Compound; Space group; Case; Theory; Remark; Surface energy [J/m2]
indium monoiodide(131) surface; Cmcm, no. 63; -; r2SCAN+rVV10; -; 0.25
ordered In0.2Al0.8(001) surface; R-3m, no. 166; -; r2SCAN; -; 0.41
Ba2RuTaO6(210) surface; Fm-3m, no. 225; -; r2SCAN; -; 1.35
CsTaTeO6; Imma; (013) surface; r2SCAN; may be polar; 1.24
Th2TiO6(100) surface; C2/c, no. 15; -; r2SCAN; -; 1.08
LiAl5Sb4Te2; C2; (302) surface; r2SCAN+rVV10; -; 0.63
NaNi2AlO6(001) surface; C2/m, no. 12; no spin; r2SCAN; -; 0.47
Ca2ZnAlO3(PO4); P21; (101) surface; r2SCAN; -; 0.87
MgHf2O5(023) surface; Cmcm, no. 63; -; r2SCAN; -; 1.18
pyrochlore Er2V2O7(111) surface; -; -; r2SCAN; -; 0.98
NbW2B; Cmcm; (061) surface; PBEsol; -; 3.71
Fe5Co4Ge(001) surface; Cmmm, no. 65; -; r2SCAN; -; 2.38
SrCdO2; R-3m; (10-14) surface; r2SCAN; -; 0.62
KBa7Sc4Nb4O24(211) surface; P-43m, no. 215; -; PBEsol; -; 1.23
YBi2O6; I4/mmm; (101) surface; r2SCAN+rVV10; -; 0.81
LiAg4F5(001) surface; I4, no. 79; -; r2SCAN; -; 0.37
La2TiVO6; P21/c; (100) surface; r2SCAN; -; 1.36
trizinc diborate(112) surface; Pnnm, no. 58; -; r2SCAN; -; 0.69
In8Bi; I4/mmm; (110) surface; r2SCAN+rVV10; -; 0.49
BaHgSe2(120) surface; Pmc21, no. 26; -; r2SCAN+rVV10; -; 0.52
FeCo2Zn(100) surface; Fm-3m, no. 225; -; r2SCAN; -; 2.17
KTi5Se8; C2/m; (20-1) surface; r2SCAN; -; 0.23
vanadium(IV) sulfide(111) surface; I-4m2, no. 119; -; r2SCAN; perhaps lowered by a distortion; 0.26
skutterudite nickel triphosphide(301) surface; -; no spin; r2SCAN; -; 0.97